Co in #194, (0001) cleavage with Ge replacing Co atoms at the fracture plane, Γ_Ge = 4.78 nm⁻² (1 per 4 primitive 2D cells), cell charge q = 0, cleaved between atomic planes spaced by 1.98 Å; r2SCAN on rescaled PBEsol geometries (remark: not checked against measurements); change in rigid work of separation per Ge atom relative to the pure crystal: -1.19 eV; maximum traction under rigid separation (estimated at the PBEsol peak-traction opening): 27.9 GPa; relative change in maximum cleavage stress compared with the pristine crystal, estimated at the PBEsol peak-stress separation: -19.6 %